{"formula": "YBa2S3", "case": "thin film exposing the (10-10) face, ca. 14 Å thick, in the ordered crystal's own setting", "xc": "DFT-PBEsol", "a-axis lattice constant [Å]": 4.170, "b [Å]": 10.71, "average nearest-neighbor distance [Å]": 2.873, "thickness between the outermost atoms [Å]": 13.28}
{"formula": "SnGe4Si", "sg": "P1, no. 1", "xc": "DFT (r2SCAN)", "a-axis lattice constant [Å]": 4.087, "b [Å]": 7.095, "unit-cell parameter c [Å]": 10.80}